Calculated properties

According to r2SCAN shifted to the HSE06 gap, SrLa2Ta2N6 (space group I4/mmm) has an ordinary-ray index of refraction at a wavelength of 589 nm of 3.16 and a refractive index along the c axis at 589 nm of 3.07.
According to r2SCAN+U+rVV10, (VO)2F4·3H2O (space group C2/c, No. 15) has an elastic constant C44 of 26.6 GPa, an elastic constant C55 of 21.2 GPa, an elastic constant C66 of 21.7 GPa, an elastic constant C15 of -0.1 GPa, an elastic constant C25 of -0.1 GPa and an elastic constant C35 of 6.5 GPa.